| compound | symmetry | functional | result |
|---|---|---|---|
| SnZn2PtBa | I4mm | r2SCAN | N(E_F) 0.42 per eV per atom |
| Zn2AuTa | P4mm | r2SCAN | N(E_F) 0.27 per eV per atom |
| YZrNi2 | P21/m | r2SCAN | K_0 106 GPa |
| V2Ba2O7 | C2/m | r2SCAN | m_h* along b 2.4 mₑ; hole effective mass at 11° from the c axis 5.2 mₑ; m_h* (11° from a*) 14 mₑ |
| Ni6Tm3Si2 | Im-3m | r2SCAN | nearest-neighbour bond length d(Ni–Si) 2.37 Å; nearest-neighbour bond length d(Tm–Ni) 2.76 Å |
| Rh6CaGeAs3 | P-6m2 | r2SCAN | resistivity × MFP, worst axis 23.0 ×10⁻¹⁶ Ω m² |
| KSi2P3 | C2/c | r2SCAN | electron effective mass m_e* along the b direction 0.23 mₑ; electron mass parallel to the a-axis 0.23 mₑ; electron effective mass perpendicular to the ab plane 18 mₑ |
| Hf4C2O | C2/m | r2SCAN | N(E_F) 0.34 per eV per atom |